Calculations on Au2 Sb1 Si1 (R3m) with r²SCAN yield a formation energy from the elements of 0.15 eV/atom.

With r²SCAN, we obtain for As2 Ta1 W1 (Imm2) a cell volume per atom of 16.8 Å³ per atom.